magnesium orthovanadate (Cmce)
functional: r²SCAN
electronic contribution to the dielectric constant from r2SCAN: 3.56

CaMg3O4 (Cmmm)
functional: derived from our DFT code (r2SCAN) and from AFQMC on cohesion (with the RPA's size correction)
AFQMC cohesive energy per unit volume: 0.495 eV/Å³

Fe6Ga2Al (C2/m), (11-2) surface
functional: r²SCAN
surface energy: 1.85 J m-2

Na2GaH5 (C2/c)
functional: r2SCAN+rVV10
enthalpy of formation: -0.09 eV per atom

Ag2HgSiTeS3 (Cm)
functional: r2SCAN+rVV10
volume: 23.7 Å3/atom

TaCuAl (Amm2)
functional: r²SCAN
modulus of elasticity in shear: 112 GPa
tensile modulus: 280 GPa

Y2Fe2Cl (P6_3/mmc)
functional: r²SCAN
remark: the magnetic order is undecided
largest atomic magnetic moment: 1.58 μB
magnetisation μ0M: 0.21 T
absolute value of the spin polarization at EF: 6 %
E(lowest non-FM order) − E(FM): 1 meV per magnetic atom

Ti3Co5 (Im-3m), double counting: fixed, bands: pbesol, kelvin: 600
functional: PBEsol+DMFT at 600 K with a fixed double counting, paramagnetic
charge gap of the paramagnetic DMFT solution: 0.0 eV
mass renormalisation factor within DMFT: 1.84
DMFT Sommerfeld coefficient per mole of formula units: 50.7 mJ/(mol K²)
largest dynamically screened local magnetic moment along a single axis in the paramagnetic phase (DMFT): 0.95 μB
max. local √⟨m_z²⟩ (DMFT): 1.63 μB

Mg2ScSbO6 (R3)
functional: HSE06
calculated band gap: 5.71 eV

ordered Ge0.75Si0.25Te (Pm-3m)
functional: r2SCAN+rVV10
magnetic moment: 0.00 μ_B/atom

CsTa(PO4)2 (C2/m)
functional: r²SCAN
density ρ: 4.12 g/cc
ΔE vs. competing phases: -26 meV/atom
E_coh per atom: 5.87 eV per atom

HfAu3 (Pmmn)
functional: derived from ABINIT (r2SCAN) and from the RPA on formation and cohesion (on r2SCAN's orbitals)
abs(ΔEf(RPA) − ΔEf(DFT)): 0.058 eV per atom

CoRu7(10-10) (P-6m2)
functional: r²SCAN
surface energy: 2.97 J m-2

NiSiO3 (C2/c)
functional: r2SCAN+U
enthalpy of formation: -2.35 eV per atom

Ba4P2O (I4/mmm)
functional: diffusion Monte Carlo on cohesion (with LDA's fixed nodes, against r2SCAN)
DMC correction to the cohesive energy: -0.14 eV per atom

ZrVGe (I4/mmm)
functional: r²SCAN
volume: 17.1 Å3/atom

SnVO4 (I41md)
functional: r²SCAN
volume: 11.0 Å3/atom

CsRbSe3 (Cmc2_1)
functional: r2SCAN+rVV10
modulus of elasticity in shear: 9 GPa
tensile modulus: 23 GPa

orthorhombic MnNiGe (Pnma)
functional: r²SCAN
modulus of elasticity in shear: 52 GPa
tensile modulus: 136 GPa

Co2P3O10 (P-1)
functional: r2SCAN+U+rVV10
density ρ: 3.33 g/cc
ΔE vs. competing phases: 64 meV/atom

beta-gallium(III) nitride
functional: the RPA on a second structure type (on r2SCAN's orbitals)
RPA total energy of the NaCl-type polymorph relative to this structure: 464 meV/atom

Sr2Ti6O13(20-1) (C2/m)
functional: r²SCAN
surface energy: 0.83 J m-2

BiGeTe3(0001) (P-31m)
functional: r2SCAN+rVV10
ionization potential (IP): 5.25 eV

Ba2MgB6O12 (R-3)
functional: diffusion Monte Carlo on cohesion (with LDA's fixed nodes)
DMC atomization energy per atom: 6.45 eV per atom